First-principles data

PdSe (P4_2/m) was studied in SCAN, where its calculated energy gap equals 0.00 eV. Experimentally, it has a band gap of 0.2 eV (thermal gap).

TaSbO5 (Cmmm) was studied in revPBE, where its ΔHf equals -1.90 eV atom⁻¹.

Within MACE-MPA-0 (machine-learned potential), Au2BiGaO4 (P-3m1) is found to have a G_Hill of 18.72 GPa, an E_Hill of 52.76 GPa, a single-crystal elastic constant C11 of 99.06 GPa, a single-crystal elastic constant C12 of 77.12 GPa, a single-crystal elastic constant C13 of 85.36 GPa and a single-crystal elastic constant C33 of 255.1 GPa.

BiSbO4 (P21/c) (-4.5% biaxial strain in the (001) plane) was studied in SevenNet-l3i5+D3(BJ) (machine-learned potential), where its E(ε) − E(0) equals 12.30 meV/atom and its average in-plane stress (tensile positive) equals -2.486 GPa.